Simulation summary

* NaLi2RuH5 [Immm]: r2SCAN mean Bader charge (Na) 0.84 e, mean Bader charge (Li) 0.88 e, mean Bader charge (Ru) 0.09 e, mean Bader charge (H) -0.54 e
* NaLa2PtO6 [P21/c]: r2SCAN mean Bader charge (Na) 0.86 e, mean Bader charge (La) 2.17 e, mean Bader charge (Pt) 1.74 e, mean Bader charge (O) -1.16 e
* La6CoPdPt2 [R3]: r2SCAN mean Bader charge (La) 1.11 e, mean Bader charge (Co) -1.50 e, mean Bader charge (Pd) -1.45 e, mean Bader charge (Pt) -1.83 e
* CrSbTe3 [Pnma]: r²SCAN+rVV10 mean Bader charge (Cr) 1.00 e, mean Bader charge (Sb) 0.59 e, mean Bader charge (Te) -0.53 e
* barium zinc oxysulfide [P3m1]: r2SCAN mean Bader charge (Ba) 1.51 e, mean Bader charge (Zn) 1.02 e, mean Bader charge (O) -1.38 e, mean Bader charge (S) -1.15 e
* Y3WAl3Ge2 [P-62m]: r2SCAN mean Bader charge (Y) 1.58 e, mean Bader charge (W) -3.18 e, mean Bader charge (Al) 0.95 e, mean Bader charge (Ge) -2.20 e
* YTiF7 [P21/c]: r2SCAN mean Bader charge (Y) 2.45 e, mean Bader charge (Ti) 2.58 e, mean Bader charge (F) -0.72 e
* FrOH·H2O [Amm2]: r2SCAN mean Bader charge (Fr) 0.90 e, mean Bader charge (O) -1.36 e, mean Bader charge (H) 0.61 e